K2Cu2SnTe4 in Fmm2
functional: r2SCAN+rVV10
enthalpy of formation: -0.56 eV/atom

Ti₁₀VBi₅ in I422
functional: r2SCAN
largest atomic magnetic moment: 1.51 μ_B
volume magnetization μ_0M: 0.00 T
magnitude of the spin polarization at the Fermi level: 0.00 %
lowest energy among non-FM spin configurations, referenced to FM: -74 meV per magnetic atom

GdMoO4F in P21/c
functional: r2SCAN
enthalpy of formation: -3.03 eV/atom

Sc₉Sb₅O₅ in P4/n
functional: r2SCAN+rVV10
density: 5.12 g/cm^3
energy relative to competing phases: 15 meV atom⁻¹
cohesive energy per atom: 5.80 eV/atom
DOS(E_F): 0.25 per eV per atom